Calculated properties

Crystal; Symmetry; System; Theory; Remark; Result; lab value
Pt2AgAu5; I4/mmm; -3% uniaxial strain along [110]; LDA; -; density of states within about 0.2 eV of the Fermi level 0.427 states/eV per atom; -
TiRh3; Pm-3m; -; r2SCAN+rVV10; -; "density of states within about 0.2 eV of the Fermi level 0.870 states/eV per atom; mean Fermi velocity 4.225 10⁵ m/s"; -
Mg4TaO5; I4/m; -; WC; -; density of states within about 0.2 eV of the Fermi level 0.511 states/eV per atom; -
CaMg2Ni2; I4/mmm; -; SCAN; -; density of states within about 0.2 eV of the Fermi level 0.441 states/eV per atom; -
VAl2; P6/mmm; -; LDA; -; "density of states within about 0.2 eV of the Fermi level 0.960 states/eV per atom; mean Fermi velocity 2.366 10⁵ m/s"; -
W4Ru; I4/mmm; on the lattice of W4Ag; rev-vdW-DF2; -; density of states within about 0.2 eV of the Fermi level 1.179 states/eV per atom; -
Li5AgCu4; Cmmm; -0.75% strain applied along the [100] axis; mBEEF; -; density of states within about 0.2 eV of the Fermi level 0.299 states/eV per atom; -
BaCaGa; P4/nmm; -; PBEsol; -; "density of states within about 0.2 eV of the Fermi level 0.658 states/eV per atom; shear modulus (Hill average) 12.09 GPa; Young's modulus (Hill average) 30.62 GPa; elastic constant C11 40.40 GPa; elastic constant C12 18.81 GPa; elastic constant C13 13.68 GPa"; -
V2CGe MAX phase; -; -; SCAN; -; density of states within about 0.2 eV of the Fermi level 0.598 states/eV per atom; -
ZrFeIrIn; F-43m; constrained to the TiFeIrIn lattice; LDA; -; "density of states within about 0.2 eV of the Fermi level 0.212 states/eV per atom; mean Fermi velocity 2.702 10⁵ m/s; largest spin moment on one atom 0.000 μB"; -
PtPd2Cd; P4/mmm; -; WC; -; density of states within about 0.2 eV of the Fermi level 0.852 states/eV per atom; -
Sn3Si4C3; R3m; under biaxial strain of +1% in the (0001) plane; mBEEF; doubtful; density of states within about 0.2 eV of the Fermi level 0.109 states/eV per atom; -
Ni3Co; Pm-3m; constrained to the Ni3Sn lattice; HISS; doubtful: the run may have ended in a false, metastable or unconverged electronic or spin state; "density of states within about 0.2 eV of the Fermi level 0.751 states/eV per atom; spin polarisation near the Fermi level -70.64 %; largest spin moment on one atom 2.180 μB"; unstrained Ni3Co (Fm-3m): ordered moment = 1.9 μB (for Co, neutron diffraction)
MgTiZn2; Fm-3m; -; HSE12; -; "density of states within about 0.2 eV of the Fermi level 0.360 states/eV per atom; mean Fermi velocity 5.205 10⁵ m/s; shear modulus (Hill average) 49.35 GPa; Young's modulus (Hill average) 124.6 GPa; elastic constant C11 126.1 GPa; elastic constant C12 68.00 GPa"; -
MgZrZn2; P4/mmm; -; HSE06; -; "density of states within about 0.2 eV of the Fermi level 0.428 states/eV per atom; mean Fermi velocity 5.533 10⁵ m/s"; -
ScNb5; Cmmm; -; rSCAN; -; density of states within about 0.2 eV of the Fermi level 1.483 states/eV per atom; -
PdAlF6; C2/m; -; r2SCAN; -; density of states within about 0.2 eV of the Fermi level 0.670 states/eV per atom; -
LaGe5; Immm; +2.25% biaxial strain in the (100) plane, other dimensions held; PBEsol; -; "density of states within about 0.2 eV of the Fermi level 0.443 states/eV per atom; energy relative to the unstrained cell 10.91 meV/atom; mean in-plane stress, positive in tension 3.609 GPa"; -
RuMo3C2N2; P-3m1; -; HSE06; -; density of states within about 0.2 eV of the Fermi level 0.194 states/eV per atom; -
TaNbSi2C4; P3m1; -; HSE06; doubtful: the average over energy may be far from the value at the Fermi level itself, and can even change the other way; density of states within about 0.2 eV of the Fermi level 0.223 states/eV per atom; -
Ti2VW; Fm-3m; -; r2SCAN+D3(BJ); -; "density of states within about 0.2 eV of the Fermi level 1.083 states/eV per atom; mean Fermi velocity 3.595 10⁵ m/s; spin polarisation near the Fermi level 1.01 %; largest spin moment on one atom 2.116 μB"; -
MnNi3Ga2; P-3m1; -; HSE12; -; "density of states within about 0.2 eV of the Fermi level 0.110 states/eV per atom; spin polarisation near the Fermi level 43.46 %; largest spin moment on one atom 4.226 μB"; -
Ru3Rh2Al5; P2/m; constrained to the Ru3Ni2Al5 lattice; PBEsol; -; density of states within about 0.2 eV of the Fermi level 0.577 states/eV per atom; -
YRhIn2; Cmcm; under biaxial strain of +1.6% in the (100) plane; PBEsol; -; "density of states within about 0.2 eV of the Fermi level 0.591 states/eV per atom; energy relative to the unstrained cell 2.695 meV/atom; mean in-plane stress, positive in tension 1.042 GPa"; -